{"compound": "trigonal SnMgF6", "space_group": "P312, trigonal", "method": "vdW-DF2", "lowest optical phonon at the zone centre (negative if imaginary) [cm⁻¹]": 124.4}
{"compound": "cubic TaAlCa2O6", "space_group": "Fm-3m, cubic", "method": "r2SCAN", "lowest optical phonon at the zone centre (negative if imaginary) [cm⁻¹]": -189.8}
{"compound": "rhombohedral ordered Sc0.5Ga0.5N", "space_group": "R-3m, rhombohedral", "method": "PBEsol", "lowest optical phonon at the zone centre (negative if imaginary) [cm⁻¹]": 137.0, "mean lattice thermal conductivity at 300 K [W/(m K)]": 10.77, "lattice thermal conductivity across the c axis at 300 K [W/(m K)]": 11.49, "lattice thermal conductivity along the c axis at 300 K [W/(m K)]": 9.319, "mean lattice thermal conductivity at 300 K with a single isotope of each element [W/(m K)]": 10.83}
{"compound": "Pt2SiGe3", "space_group": "P3m1", "system": "on the lattice of Sn2SiGe3", "method": "r2SCAN", "remark": "doubtful: a control may not isolate what it is meant to, or may not be quite as described", "lowest optical phonon at the zone centre (negative if imaginary) [cm⁻¹]": 27.09}